compound & system & theory & remark & net growth per cycle (GPC) of Ru at 100 °C [atoms/nm²] & net growth per cycle (GPC) of Ru at 200 °C [atoms/nm²] & net growth per cycle (GPC) of Ru at 300 °C [atoms/nm²] \\
\hline
thermal ALD of Ru on Ru(0001) from Ru(CH2CHCH2)2(cod), then O2 & doses: 10 Pa for 2 s then 100 Pa for 10 s, with 5 s purges, cod: 1,5-cyclooctadiene & a mean-field microkinetic model on RPBE//rev-vdW-DF2 (worse than guessing on published processes) & this model missed its lab check; the model has no sink for the precursor's carbon, so any that stays limits growth; no growth of Ru, with solid RuO2 favoured; that may be false, as this functional puts deposition too far uphill & 0.00 & 0.00 & 0.00 \\